Σ11(113) boundary in aluminum decorated with two atoms of boron by our DFT code (PBE) -> boundary energy -0.227 J/m², segregation energy -0.585 eV per solute, boundary expansion 0.510 Å
(H, Sc)-codoped Σ5(210) GB in Al by our DFT code (PBE) -> boundary energy 0.001 J/m², segregation energy -0.590 eV per solute, boundary expansion 1.06 Å
Be-containing Σ = 5 (310) CSL boundary in Ag by VASP (PBEsol) -> boundary energy 0.099 J/m², work of separation 2.25 J/m², segregation energy of the least bound solute -0.874 eV, boundary expansion 0.560 Å
zirconium Σ7(213̄0) grain boundary co-doped with gold and platinum by VASP (PBEsol) -> boundary energy -0.287 J/m², segregation energy -1.09 eV per solute, boundary expansion 0.651 Å